Simulation summary

- monoclinic HfO2(-111) hydroxylated to 2.3 bridged and 2.3 terminal OH groups/nm², F atom (bonded to Hf of the surface; accepting an H bond from O) of reacted HF (split into F (on Hf) and H (on O)), adsorbate coverage of 0.76 per nm²: r2SCAN+rVV10 (remark: other products may be lower) bond length F-Hf (to the surface) 2.02 Å, hydrogen-bond length from H to its acceptor (accepted from O) 1.74 Å, height above the adsorbate-free surface's top heavy atom 0.0 Å